Computed values

compound & functional & remark & Mo-O distance in the transition state (breaking bond) [Å] & O-H distance in the transition state (forming bond) [Å] & magnitude of the transition state's imaginary frequency (rigid slab) [cm-1] & net Bader charge on the adsorbate in the transition state [e] & zero-point correction to the forward barrier [eV] \\
\hline
surface reaction MoO(OH)(ads) + H(ads) → MoO(ads) + H$_{2}$O(ads) on Mo(111) & rev-vdW-DF2 & the saddle is only one stage's, and another may be higher; DFT didn't follow the whole path & 2.23 & 1.22 & 1310 & -0.96 & -0.08 \\